Simulation summary

PBEsol on HSE06+D3(BJ) geometries run on a-Al2O3/1L-MoS2 heterostructure, O dangling bond (backed by two Al) (charge +1; 0.1 Å into the amorphous Al2O3 from the interface; nearest its centre are O at 0.0 Å, S at 1.5 Å and Al at 1.9 Å) in a stack (remark: atoms' shifts narrowly missed their lab check; one small model of the interface; includes a wider rearrangement of the stack; atoms move off their sites; the defect has rebonded away from its first site) finished: defect-induced initial-state S 2p core-level shift for one atom 3.2 Å from the defect center = 0.25 eV, defect-induced initial-state Al 2p core-level shift for one atom 3.3 Å from the defect center = 0.45 eV, defect-induced initial-state S 2p core-level shift for one atom 3.3 Å from the defect center = 0.25 eV, defect-induced initial-state Mo 3d core-level shift for one atom 3.4 Å from the defect center = 0.18 eV, defect-induced initial-state S 2p core-level shift for one atom 3.4 Å from the defect center = 0.23 eV, defect-induced initial-state O 1s core-level shift for one atom 3.4 Å from the defect center = 0.32 eV